| formula | symmetry | theory | vacuum level offset ΔE_vac between the two sides of an isolated layer [eV] |
|---|---|---|---|
| orthorhombic silicon monotelluride (SiTe) | Pnma, orthorhombic | r²SCAN+D4 | 0.00 |
| rhombohedral antimony telluride | - | optB86b-vdW | 0.00 |
| triclinic Si4SeS3 | P-1, triclinic | r²SCAN+D4 | 0.04 |